Cs₂Ac₂ZrSe₆ (C2/m), Nb_Zr / r2SCAN+rVV10 with HSE06 band edges / transition level above valence band (+1/0): 1.43 eV / transition level below conduction band (+1/0): 1.25 eV / transition level above valence band (0/-1): 1.98 eV / transition level below conduction band (0/-1): 0.70 eV / transition level above valence band (-1/-2): 2.65 eV / transition level below conduction band (-1/-2): 0.03 eV
BaAu₂O₄ (I4₁/a), N_O / hybrid DFT (HSE06) / transition level above valence band (0/-1): 2.46 eV / transition level below conduction band (0/-1): 0.64 eV
AgVO₃·H₂O (Pnma), v_O, site 4c at 0.45 0.25 0.84 / r2SCAN+rVV10 with HSE06 band edges / transition level above valence band (+2/+1): 1.37 eV / transition level below conduction band (+2/+1): 1.96 eV / transition level above valence band (+1/0): 1.75 eV / transition level below conduction band (+1/0): 1.58 eV / transition level above valence band (0/-1): 2.05 eV / transition level below conduction band (0/-1): 1.28 eV
ordered Hf₀.₅Zr₀.₅O₂ (Pc), V_Hf-Ta_Hf complex, an ordered alloy / hybrid DFT (HSE06) (remark: Ta_Hf–v_Hf(-4) may not be converged) / transition level above valence band (-3/-4): 5.28 eV / transition level below conduction band (-3/-4): 0.30 eV
Mg4ZnSe5 (R3m), Se on Zn's site / r2SCAN+rVV10 with HSE06 band edges / transition level above valence band (-1/-2): 2.44 eV / transition level below conduction band (-1/-2): 0.61 eV
actinium chloride (P6₃/m), V_Ac / r2SCAN+rVV10 with HSE06 band edges (remark: further charges may be stable) / transition level above valence band (-2/-3): 2.56 eV / transition level below conduction band (-2/-3): 3.81 eV
BaCu₆Ge₂S₈ (Pbcm), Ge_Cu, site 8e at 0.44 0.59 0.55 / r2SCAN with HSE06 band edges / transition level above valence band (+1/0): 1.04 eV / transition level below conduction band (+1/0): 1.04 eV / transition level above valence band (0/-1): 1.47 eV / transition level below conduction band (0/-1): 0.62 eV
ordered AlSb₀.₂₅As₀.₇₅ (P4̄3m), Si_Al / r2SCAN+rVV10 with HSE06 band edges / transition level above valence band (+1/0): 1.33 eV / transition level below conduction band (+1/0): 0.03 eV
Bi25GaO39 (P1), interstitial Bi / DD-RSH-CAM / transition level above valence band (+3/+1): 3.06 eV / transition level below conduction band (+3/+1): 0.99 eV
GaTeCl (Pnnm), V_Te / hybrid DFT (HSE06) / transition level above valence band (+2/0): 0.90 eV / transition level below conduction band (+2/0): 2.13 eV / transition level above valence band (0/-2): 2.39 eV / transition level below conduction band (0/-2): 0.64 eV
AgAs$_3$K$_2$Se$_6$ (P2$_1$/c), Ho-for-Ag substitution / r2SCAN+rVV10 with HSE06 band edges (remark: further charges may be stable; 4f levels left out) / transition level above valence band (+2/0): 0.72 eV / transition level below conduction band (+2/0): 1.41 eV
Ba2(BO3)Br (P-3m1), O on Br's site / hybrid DFT (HSE06) / transition level above valence band (0/-1): 1.52 eV / transition level below conduction band (0/-1): 3.37 eV
CdZnS2 (P-4m2), Li on Cd's site / r2SCAN with HSE06 band edges / transition level above valence band (0/-1): 0.31 eV / transition level below conduction band (0/-1): 2.23 eV
Bi3O2S3 (I4/mmm), O vacancy / hybrid DFT (HSE06) / transition level above valence band (+2/+1): 0.84 eV / transition level below conduction band (+2/+1): 0.00 eV / transition level above valence band (+1/0): 0.84 eV / transition level below conduction band (+1/0): 0.00 eV
cadmium sulfide (P6₃mc), Hᵢ / r2SCAN+rVV10 with HSE06 band edges / transition level above valence band (+1/-1): 1.94 eV / transition level below conduction band (+1/-1): 0.23 eV
calcium selenogallate (Fddd), Ga_Se, site 32h at 0.0 0.09 0.25 / hybrid DFT (HSE06) (remark: further charges may be stable) / transition level above valence band (+3/+2): 0.50 eV / transition level below conduction band (+3/+2): 2.53 eV / transition level above valence band (+2/+1): 1.16 eV / transition level below conduction band (+2/+1): 1.88 eV / transition level above valence band (+1/-1): 1.80 eV / transition level below conduction band (+1/-1): 1.23 eV
alpha-Al2O3 (R-3c), Ge on Al's site / PBE0 / transition level above valence band (+1/-1): 5.98 eV
potassium orthostannate (P1̄), Cl_O, site 2i at 0.13 0.66 0.58 / hybrid DFT (HSE06) / transition level above valence band (+1/0): 3.20 eV / transition level below conduction band (+1/0): 0.81 eV / transition level above valence band (0/-1): 3.40 eV / transition level below conduction band (0/-1): 0.61 eV
Bi2TeS2 (R3m), Te vacancy / r2SCAN+rVV10 with HSE06 band edges (remark: further charges may be stable) / transition level above valence band (+2/0): 0.75 eV / transition level below conduction band (+2/0): 0.40 eV
calcium zinc oxysulfide (P6₃mc), V_Ca / hybrid DFT (HSE06) (remark: further charges may be stable) / transition level above valence band (+4/-2): 1.19 eV / transition level below conduction band (+4/-2): 2.85 eV
Ca5Bi3F (I4/mcm), C on Bi's site, site 8h at 0.34 0.84 0 / hybrid DFT (HSE06) / transition level above valence band (0/-1): 0.00 eV / transition level below conduction band (0/-1): 0.42 eV
SrSbS2F (P-1), F vacancy, site 2i at 0.0 0.25 1.0 / DD-RSH-CAM / transition level above valence band (+1/0): 2.41 eV / transition level below conduction band (+1/0): 0.04 eV
bismuth oxyselenide (C2/c), V_Se / DD-RSH-CAM (remark: further charges may be stable; From another starting structure this defect rearranged the whole cell, so a lower form exists, its energies are upper limits, and its levels may be wrong) / transition level above valence band (+2/+1): 1.65 eV / transition level below conduction band (+2/+1): 0.00 eV / transition level above valence band (+1/0): 1.65 eV / transition level below conduction band (+1/0): 0.00 eV
SrGa₂As₂O₇ (R32), V_O / DD-RSH-CAM (remark: further charges may be stable; The perfect crystal gains by a distortion that a defect or a carrier set off in another calculation, so it is probably unstable at 0 K, and these numbers are for the undistorted form) / transition level above valence band (+2/0): 2.22 eV / transition level below conduction band (+2/0): 4.87 eV